Q: What does SG4 give for ZnCd3S3Se (P3m1) (at 1 GPa) (remark: without LO-TO splitting)?
A: The highest Γ-point phonon frequency is 310 cm⁻¹.

Q: What does SevenNet-0 (machine-learned potential) give for HfPtRhIn (F-43m) (remark: without LO-TO splitting)?
A: The highest Γ-point phonon frequency is 139 cm⁻¹.

Task: estimate the PBEsol result for ordered Sc0.5Al0.5N (C2/m) (remark: without LO-TO splitting).
Answer: highest Γ-point phonon frequency 699 cm⁻¹

Q: What does rVV10 give for BiSb3Se6 (Pm) (remark: without LO-TO splitting)?
A: The highest Γ-point phonon frequency is 187 cm⁻¹.

Q: What does PBEsol give for SrCuCl4 (I4/mcm) (remark: not the ground state; without LO-TO splitting)?
A: The highest Γ-point phonon frequency is 287 cm⁻¹.

Task: estimate the PBEsol result for InAuSb2 (P3m1) (remark: without LO-TO splitting).
Answer: highest Γ-point phonon frequency 172 cm⁻¹

Task: estimate the LDA result for ordered In0.5Ga0.5S (Pmn21) (remark: without LO-TO splitting).
Answer: highest Γ-point phonon frequency 367 cm⁻¹

Q: What does r²SCAN give for Cu3Au2Sn (C2/m) ((010)-plane biaxial strain: -3%) (remark: without LO-TO splitting)?
A: The highest Γ-point phonon frequency is 188 cm⁻¹.

Task: estimate the r²SCAN result for K3Ca2F7 (I4/mmm) (remark: without LO-TO splitting).
Answer: highest Γ-point phonon frequency 453 cm⁻¹

Task: estimate the PBEsol result for AsInO3 (Pna21) (remark: without LO-TO splitting).
Answer: highest Γ-point phonon frequency 647 cm⁻¹

Q: What does PET-OMat-S (machine-learned potential) give for ordered Cd0.6Zn0.4Se0.4Te0.6 (Imm2) (remark: without LO-TO splitting)?
A: The highest Γ-point phonon frequency is 189 cm⁻¹.

Task: estimate the rVV10 result for PtPbS2Se (C2/m) (on the lattice of PtGeS2Se) (remark: doubtful: a control may not isolate what it is meant to, or may not be quite as described; without LO-TO splitting).
Answer: highest Γ-point phonon frequency 357 cm⁻¹

Q: What does MACE-MPA-0 (machine-learned potential) give for CsLuO2 (P63/mmc) (remark: without LO-TO splitting)?
A: The highest Γ-point phonon frequency is 489 cm⁻¹.

Task: estimate the PBEsol result for Sr2Ag (I4/mcm) (remark: without LO-TO splitting).
Answer: highest Γ-point phonon frequency 119 cm⁻¹

Task: estimate the r²SCAN result for CaScCu2Pb2 (P-3m1) (remark: without LO-TO splitting).
Answer: highest Γ-point phonon frequency 209 cm⁻¹

Q: What does SevenNet-l3i5 (machine-learned potential) give for LiSrAs (P-6m2) (remark: without LO-TO splitting)?
A: The highest Γ-point phonon frequency is 368 cm⁻¹.

Task: estimate the r²SCAN result for ordered Cs0.5Na0.5I (P4/nmm) (remark: without LO-TO splitting).
Answer: highest Γ-point phonon frequency 184 cm⁻¹

Q: What does PET-OMat-S (machine-learned potential) give for Ti2Ta4CN5 (P3m1) (remark: without LO-TO splitting)?
A: The highest Γ-point phonon frequency is 637 cm⁻¹.

Task: estimate the HSE06 result for La3CuGe3 (Imm2) (remark: without LO-TO splitting).
Answer: highest Γ-point phonon frequency 236 cm⁻¹

Q: What does PET-MAD-S 1.6+D3(BJ) (machine-learned potential) give for Ag2ZrCl6 (R-3) (+2% (0001) biaxial strain, out-of-plane dimension fixed) (remark: without LO-TO splitting)?
A: The highest Γ-point phonon frequency is 316 cm⁻¹.

Q: What does HSE06 give for Mg2C3 (C2/m) (remark: without LO-TO splitting)?
A: The highest Γ-point phonon frequency is 1744 cm⁻¹.

Q: What does PBEsol give for LaTi2Zn (P4mm) (remark: without LO-TO splitting)?
A: The highest Γ-point phonon frequency is 264 cm⁻¹.

Q: What does PBEsol give for WO3 (Pbcm) (remark: without LO-TO splitting)?
A: The highest Γ-point phonon frequency is 1038 cm⁻¹.

Task: estimate the r²SCAN result for Cs2AgRhCl6 (Fm-3m) (remark: without LO-TO splitting).
Answer: highest Γ-point phonon frequency 296 cm⁻¹